Calculated properties

RPBE run on B2AsSb (R3m, rhombohedral), -0.75% uniaxial strain along [0001] finished: atomic volume = 16.4 Å³/atom